First-principles data

Calculations on hexagonal CuRhO2 (P63/mmc, #194) with DFT (r2SCAN) (remark: without LO-TO splitting) yield an ω_max(Γ) of 704 1/cm. Calculations on chalcopyrite AuInS2 (on the lattice of AgInS2) with DFT (PBEsol) (remark: without LO-TO splitting) yield an ω_max(Γ) of 299 1/cm. Calculations on Mg2SrO3 (P-3m1) with DFT (LDA) (remark: without LO-TO splitting) yield an ω_max(Γ) of 597 1/cm. With rVV10, we obtain for AlBiCl6 (P312) (remark: without LO-TO splitting) an ω_max(Γ) of 323 1/cm.